{"compound": "In8 S1 Se4 Te3", "space_group": "P3m1", "system": "phosphorus replacing selenium (P_Se) (site 3 of 4), sublattice concentration 1/12", "method": "DD-r²SCANH", "computed E_LUMO − E_HOMO [eV]": 0.173, "maximum atom-resolved spin moment [μ_B]": 0.308}
{"compound": "Al4 Rh1 Si2 Sr1", "space_group": "P4/mmm", "system": "gallium replacing aluminum (Ga_Al), sublattice concentration 1/16", "method": "optB88-vdW", "remark": "doubtful: it includes the strain energy of another functional's geometry", "substitution energy [eV]": 0.42}
{"compound": "ordered Cd₀.₅Zn₀.₅O", "space_group": "Cm", "system": "neutral cadmium vacancy (V_Cd) (site 2 of 4), 32-atom supercell, referenced to the pure elements", "method": "HSE06", "remark": "doubtful: it includes the strain energy of another functional's geometry", "formation energy [eV]": 5.59}
{"compound": "(001) Al1 Dy1 O3 surface", "space_group": "Pnma", "system": "5.2 Å thick", "method": "PBEsol+SOC", "magnetic moment per atom [μB per atom]": 0.98}
{"compound": "Cu1 In1 Mg2 Se4", "space_group": "Cm", "system": "neutral indium vacancy (V_In), supercell of 32 atoms", "method": "HSEsol", "remark": "doubtful: a hybrid seldom loses a moment, so this one has probably kept a false state from its start", "computed largest spacing between adjacent energy levels near the Fermi level [eV]": 0.909, "computed E_LUMO − E_HOMO [eV]": 0.000, "net μ_spin per cell [μ_B]": 0.001, "maximum atom-resolved spin moment [μ_B]": 0.108}
{"compound": "O4 Sc4 Se4 Ti1", "space_group": "C2/m", "method": "AM05", "remark": "doubtful: it includes the strain energy of another functional's geometry", "E_form [eV/atom]": -2.57}
{"compound": "Hf2CSi", "space_group": "P63/mmc", "system": "(11-20) surface, 8.1 Å film", "method": "PBEsol", "computed electronic band gap [eV]": 0.00}
{"compound": "(110) Ni1 Pd1 Sb1 surface", "space_group": "F4̄3m", "system": "10.4 Å thick", "method": "WC", "E_vac − E_F [eV]": 4.63}
{"compound": "Co1 Ni3 Pt1", "space_group": "R3m", "method": "HSE06", "magnetic moment per atom [μB per atom]": 0.95}
{"compound": "I2 In1", "system": "(001)-oriented film, approximately 11 Å thick, with Cl on the outermost I sites", "method": "r2SCAN", "ionization potential [eV]": 6.47}
{"compound": "(101̄1) Ba2 Sb2 Sr1 surface", "space_group": "P3̄m1", "system": "12.3 Å thick", "method": "HSE06", "computed lowest direct bandgap [eV]": 1.266}
{"compound": "(110) Hf1 In1 Sc1 Zn1 surface", "space_group": "P4mm", "system": "4.5 Å thick", "method": "PBEsol", "computed electronic band gap [eV]": 0.00}
{"compound": "Au1 Ni3 Zr8", "space_group": "C222", "system": "copper replacing nickel (Cu_Ni) (site 1 of 3), sublattice concentration 1/9", "method": "PBEsol", "substitution energy [eV]": 0.65}
{"compound": "Ag2 Ba1 Ge1 S1 Se3", "space_group": "P1", "method": "HSE06", "computed largest spacing between adjacent energy levels near the Fermi level [eV]": 1.216, "computed E_LUMO − E_HOMO [eV]": 1.216}
{"compound": "La3N2S", "space_group": "P-3m1", "system": "(11-20) surface, 3.8 Å film", "method": "r²SCAN+SOC", "E_surf [J m⁻²]": 0.79}
{"compound": "Co4 Fe1", "space_group": "P3̄m1", "method": "BEEF-vdW", "magnetic moment per atom [μB per atom]": 1.73, "expt.": "Fe0.2Co0.8 (alloy): saturation moment per atom = 1.95 μB"}
{"compound": "cubic antiperovskite PdCu₃N", "system": "boron replacing nitrogen (B_N), sublattice concentration 1/7", "method": "PET-OMAD-S (machine-learned potential)", "substitution energy [eV]": 0.08}
{"compound": "(100) Mo3 Ta4 surface", "space_group": "C2/m", "system": "5.1 Å thick", "method": "EAM (force field)", "E_surf [J m⁻²]": 2.57}
{"compound": "Al2 Cu3 Ni1", "space_group": "P3m1", "system": "silicon replacing aluminum (Si_Al) (site 3 of 4), with 6.25% silicon", "method": "PBEsol", "remark": "doubtful: the cells may be in different spin or electronic states, so their differences needn't come from the stated change", "electronic DOS in a window of about ±0.4 eV centered on the Fermi energy [states/eV per atom]": 0.514, "net μ_spin per cell [μ_B]": 1.105}
{"compound": "(100) Cl1 Na1 O2 surface", "space_group": "C2/c", "system": "5.8 Å thick", "method": "HSE06", "electron affinity [eV]": 1.30}
{"compound": "Al3 Cr1 Ge2 La3", "space_group": "P6̄2m", "method": "HSE06", "electronic DOS in a window of about ±0.2 eV centered on the Fermi energy [states/eV per atom]": 0.260, "spin polarisation in the vicinity of the Fermi level [%]": 2.57, "maximum atom-resolved spin moment [μ_B]": 3.741}
{"compound": "Cu6 Pd1 Pt1", "space_group": "P4/mmm", "system": "manganese replacing palladium (Mn_Pd), sublattice concentration 1/4", "method": "PET-OMat-S (machine-learned potential)", "substitution energy [eV]": 0.73}
{"compound": "Cs3 O5 Re1", "space_group": "Cmcm", "system": "nitrogen replacing oxygen (N_O) (site 3 of 3), sublattice concentration 1/20", "method": "HSE06", "remark": "doubtful: the cells may differ in a second way, such as a distortion that only some of them made, so their differences needn't come from the stated change", "average distance from the dopant atom to the nearest neighboring atom [Å]": 1.864}
{"compound": "CaMg2Cu2", "space_group": "P-1", "method": "r2SCAN", "Debye temperature from elastic constants [K]": 311.1}
{"compound": "InSbO3", "space_group": "R-3", "method": "MACE-MPA-0+D3(BJ) (machine-learned potential)", "B_0 [GPa]": 38}
{"compound": "orthorhombic SiS₂", "method": "DD-PBE0", "computed largest spacing between adjacent energy levels near the Fermi level [eV]": 4.622, "computed E_LUMO − E_HOMO [eV]": 4.622}
{"compound": "(100) Al2 Ba1 Pt2 surface", "space_group": "I4/mmm", "system": "8.5 Å thick", "method": "WC", "E_vac − E_F [eV]": 3.01}
{"compound": "ordered MnSi₀.₅Ge₀.₅", "space_group": "P2₁", "method": "HSE06", "computed electronic band gap [eV]": 0.00}
{"compound": "Ge2 Si1 Ti6", "space_group": "P31m", "method": "r2SCAN", "lattice parameter a [Å]": 6.885, "unit cell dimension c [Å]": 3.519}
{"compound": "Mo2 V3 W3", "space_group": "Immm", "method": "r²SCAN+SOC", "remark": "doubtful: it includes the strain energy of another functional's geometry", "E_form [eV/atom]": -0.09}
{"compound": "K2Na2SSe", "space_group": "P4mm", "system": "neutral K interstitial, 24-atom cell, from the pure elements", "method": "PET-OMat-S (machine-learned potential)", "formation energy [eV]": 1.58}
{"compound": "C2 In1 Si1 Ti4", "space_group": "P6̄m2", "system": "boron replacing carbon (B_C), sublattice concentration 1/8", "method": "HSE03+SOC", "electronic DOS in a window of about ±0.4 eV centered on the Fermi energy [states/eV per atom]": 0.316}